- ZrTiSe4 in P2/m, sheet, 1 layer: PET-MAD-S 1.6 (machine-learned potential) (remark: doubtful: it includes the strain energy of another functional's geometry) cleaving energy 0.04 J m⁻²
- rhombohedral nickel subsulfide: RPBE density of electronic states g(E) within roughly 0.2 eV on either side of the Fermi level 0.426 states/eV per atom
- monoclinic WMoSe3Te in No. 12, nanosheet, 2-layer slab: PBE CBM depth below vacuum 3.56 eV
- Zr4CN3 in Pmmm, neutral C vacancy, 32-atom cell, from the pure elements: r2SCAN energy of formation 2.10 eV
- delta-TiH2 in Fm-3m, (111) surface, 23.0 Å film: r2SCAN density of electronic states g(E) within roughly 0.2 eV on either side of the Fermi level 0.602 states/eV per atom
- AlNbN2Br2 in Pm: PET-OMAD-S+D3(BJ) (machine-learned potential) formation enthalpy -1.00 eV/atom
- rhombohedral GeSb2Se2Te2 in No. 166: r2SCAN cell volume per atom 27.3 Å³ per atom
- rhombohedral Ba5Al9 in No. 166: LAK (remark: doubtful: it includes the strain energy of another functional's geometry) formation enthalpy -0.21 eV/atom
- α-gallium oxide, neutral missing oxygen atom (v(O)), in the gallium-rich limit, using a cell of 40 atoms: MACE-MPA-0 (machine-learned potential) energy of formation 1.53 eV
- WP2 in C2/m, (100) surface, 7.4 Å film: vdW-DF2 density of electronic states g(E) within roughly 0.2 eV on either side of the Fermi level 0.528 states/eV per atom
- hexagonal lithium bismuthide (Li3Bi) in No. 194, neutral missing bismuth atom (v(Bi)), in the lithium-rich limit, using a cell of 24 atoms: PBEsol energy of formation 0.74 eV
- AuIn2 in Fm-3m, (111) surface, 11.3 Å film: PBE+D3(BJ) density of electronic states g(E) within roughly 0.2 eV on either side of the Fermi level 0.480 states/eV per atom
- Heusler CrFe2Al, (110) surface plane, 7.9-Å-thick slab: PBEsol (remark: doubtful) magnetic moment 0.23 Bohr magnetons per atom
- orthorhombic cobalt monoboride (CoB) in No. 62, (001) surface plane, 7.8-Å-thick slab: PBE mean nearest-neighbor separation 1.909 Å, height difference between the highest and lowest nuclei in the film 6.590 Å, shortest interatomic distance d_min 1.724 Å
- TiAl2 in Cmmm, (100) surface, 3.9 Å film: PBE surface energy per unit area 1.73 J m⁻²
- rhombohedral GaBP2 in No. 160, (11-20) surface plane, 5.2-Å-thick slab: LDA valence band maximum below the vacuum level 4.68 eV
- orthorhombic palladium diselenide (PdSe2) in No. 61, neutral selenium self-interstitial (Se(i)), in the selenium-rich limit, using a cell of 24 atoms: PET-OMAD-S (machine-learned potential) (remark: doubtful: it includes the strain energy of another functional's geometry) energy of formation 2.64 eV
- wolframite-type manganese molybdate: PBE (remark: not the ground state) formation enthalpy -1.84 eV/atom [measured: MnMoO4 (C2/m): formation enthalpy -284.8 kcal/mol (298 K, solution calorimetry)]
- corundum-type Ti2O3 in R-3c, Zr substituting for Ti, 25% Zr: PBE lattice parameter along the a axis 5.218 Å, length of lattice vector c 14.24 Å, average of the 6 shortest interatomic distances from the doping site 2.152 Å, volumetric strain based on volume per atom 6.105 %
- NbCd3 in Pm-3m, (111) surface, 12.2 Å film: RPBE work function Φ 3.90 eV
- rhombohedral magnesium tin nitride (MgSnN2) in No. 160: LDA lattice parameter along the a axis 3.374 Å, length of lattice vector c 16.64 Å, D_calc 5.194 g/cm³, mean nearest-neighbor separation 2.029 Å, shortest interatomic distance d_min 1.977 Å
- rock-salt LiCl in Fm-3m, (110) surface, 10.7 Å film: r2SCAN (remark: doubtful) mean nearest-neighbor separation 2.420 Å, height difference between the highest and lowest nuclei in the film 9.086 Å, shortest interatomic distance d_min 2.357 Å
- orthorhombic NbWO4 in No. 65, neutral antisite niobium on the tungsten sublattice (Nb(W)), 24-atom cell, μ_i = μ_i(pure element): LDA energy of formation -2.04 eV
- TiSnS2TeSe, sheet: r²SCAN+D3(BJ)-ATM (remark: doubtful) work function Φ 5.67 eV
- Pt2Al3, (10-10)-oriented slab, ca. 11 Å thick, outermost aluminum exchanged for gallium: PBE density of electronic states g(E) within roughly 0.2 eV on either side of the Fermi level 0.322 states/eV per atom
- monoclinic ordered Zr0.2Ti0.8N in No. 12, (100) surface plane, 17.5-Å-thick slab: r2SCAN (remark: doubtful: it includes the strain energy of another functional's geometry) surface energy per unit area 2.72 J m⁻²
- cuprite-type silver oxide, (111) surface plane, 8.1-Å-thick slab: PBEsol CBM depth below vacuum 4.57 eV
- monoclinic ordered Hf0.5Zr0.5O2 in No. 4, (100) surface plane, 10.1-Å-thick slab: PBEsol valence band maximum below the vacuum level 7.10 eV
- Ga6TeSe5 in Cm, sheet, 2 layers: LDA (remark: doubtful) valence band maximum below the vacuum level 5.17 eV
- cubic iron (Fe) in No. 225, (001) surface plane, 3.4-Å-thick slab: PBEsol (remark: doubtful) density of electronic states g(E) within roughly 0.2 eV on either side of the Fermi level 2.555 states/eV per atom
- monoclinic K4Na2Al2As3P in No. 8: PBE cell volume per atom 27.4 Å³ per atom
- SiO2 in Ima2, N substituting for O (site 3 of 3), 4.17% N: PBEsol lattice parameter along the a axis 9.924 Å, b 8.572 Å, length of lattice vector c 5.116 Å, average of the 2 shortest interatomic distances from the doping site 1.699 Å, volumetric strain based on volume per atom 0.466 %